First-principles data

When Sn_{Ga} in Ga1 Ir2 Zn1 (Fm-3m) (1 out of 8) is calculated with r2SCAN+SOC (remark: doubtful), the D(E) averaged from about 0.4 eV below to about 0.4 eV above EF is 0.266 states/eV per atom.

We ran PBEsol on the (110) surface of Ge1 Ni5 (Cmme) (slab thickness = 8.1 Å) and found that its D(E) averaged from about 0.2 eV below to about 0.2 eV above EF is 1.460 states/eV per atom, its DOS spin polarization near EF is -42.54 % and its largest atomic spin magnetic moment is 0.374 μB.